Simulation summary

With BLYP, we obtain for Pt2CuIn (space group I4/mmm) a N(E) within ~0.2 eV of E_F of 0.274 states/eV per atom and an average v_F of 9.733 10⁵ m/s.
With HSE06 hybrid DFT, we obtain for a (10-10) slab of titanium copper germanide (Ti3Cu4Ge2) (space group P-62m) (d_slab = 21.2 Å) a N(E) within ~0.2 eV of E_F of 0.342 states/eV per atom.
Calculations on a (11-20) slab of yttrium carbide (Y3C2) (space group P-3m1) (d_slab = 5.4 Å) with DFT (PBEsol) yield a N(E) within ~0.2 eV of E_F of 0.804 states/eV per atom.
Calculations on a (110) slab of barium silver antimonide (BaAg3Sb2) (space group C2/m) (d_slab = 13.2 Å) with HISS yield a N(E) within ~0.2 eV of E_F of 0.100 states/eV per atom.
Calculations on a (0001) slab of plutonium trichloride (space group P63/m) (d_slab = 4.2 Å) with MVS (remark: doubtful) yield a N(E) within ~0.2 eV of E_F of 0.615 states/eV per atom and a spin polarization around the Fermi energy of 100 %.
Calculations on a (100) film of InSnBi (about 9 Å thick, with Tl for the outermost In) with DFT (PBEsol) yield a N(E) within ~0.2 eV of E_F of 0.547 states/eV per atom.
With r2SCAN meta-GGA, we obtain for MnFe4PtNi4 intermetallic (space group P4mm) a N(E) within ~0.2 eV of E_F of 0.677 states/eV per atom, a spin polarization around the Fermi energy of -60.16 % and a maximum local spin moment of 3.790 μB.
Calculations on a (100) film of SrIr2Si2 (about 8 Å thick (on the ordered crystal's own axes), with Co for the outermost Ir) with DFT (PBEsol) yield a N(E) within ~0.2 eV of E_F of 0.663 states/eV per atom.